Computed values

1. WC-type MoN in P-6m2, +3.6% shear strain between [11-20] and [0001]: DFT (r2SCAN) mean distance to the nearest neighbour 2.146 Å, shortest distance from N to its first shell of neighbours 2.146 Å, longest distance from N to its first shell of neighbours 2.213 Å
2. CuAl4Si in R-3m, No. 166, in the PtAl4Si lattice: DFT (r2SCAN) mean distance to the nearest neighbour 2.503 Å, mean distance from the Cu site to its 8 nearest neighbours 2.515 Å
3. Ba2LaRuO6 in R-3, No. 148, under uniaxial strain of +2% in the [11-20] direction, other dimensions fixed: hybrid DFT (HSE06) (remark: not the ground state) mean distance to the nearest neighbour 2.165 Å, shortest distance from Ba to its first shell of neighbours 2.797 Å, longest distance from Ba to its first shell of neighbours 3.189 Å
4. RhGeO4 in Cmmm, No. 65, under uniaxial strain of +2% in the [010] direction, other dimensions fixed: DFT (r2SCAN) mean distance to the nearest neighbour 1.909 Å, shortest distance from Rh to its first shell of neighbours 1.959 Å, longest distance from Rh to its first shell of neighbours 2.017 Å
5. YIn2SbTe6 in Pm, No. 6, in the BiIn2SbTe6 lattice: r2SCAN+rVV10 mean distance to the nearest neighbour 2.939 Å, mean distance from the Y site to its 6 nearest neighbours 3.081 Å
6. CuZn2GaTe4 in I-42m, +1.6% biaxial strain in the (100) plane, other dimensions held: hybrid DFT (HSE06) mean distance to the nearest neighbour 2.653 Å, shortest distance from Ga to its first shell of neighbours 2.665 Å, longest distance from Ga to its first shell of neighbours 2.665 Å
7. In4AsP3 in Cm, No. 8, in the In4SbP3 lattice: DFT (r2SCAN) mean distance to the nearest neighbour 2.614 Å, mean distance from the As site to its 4 nearest neighbours 2.666 Å
8. Al3P2Sb in Cm, No. 8, in the Ga3P2Sb lattice: DFT (r2SCAN) mean distance to the nearest neighbour 2.409 Å, mean distance from the Al site to its 4 nearest neighbours 2.464 Å
9. ScPd2Mg2 in P-3m1, on the lattice of ScPd2In2: DFT (r2SCAN) mean distance to the nearest neighbour 2.741 Å, mean distance from the Mg site to its 11 nearest neighbours 3.022 Å
10. Co2SnSi2 in P-3m1, on the lattice of Co2AlSi2: DFT (r2SCAN) mean distance to the nearest neighbour 2.192 Å, mean distance from the Sn site to its 6 nearest neighbours 2.387 Å
11. ZnGa2SnN4 in I-42m, on the lattice of ZnGa2GeN4: DFT (r2SCAN) mean distance to the nearest neighbour 1.926 Å, mean distance from the Sn site to its 4 nearest neighbours 2.011 Å
12. rutile hafnium dioxide, under biaxial strain of +2% in the (001) plane, other dimensions fixed: DFT (r2SCAN) mean distance to the nearest neighbour 2.097 Å, shortest distance from O to its first shell of neighbours 2.097 Å, longest distance from O to its first shell of neighbours 2.123 Å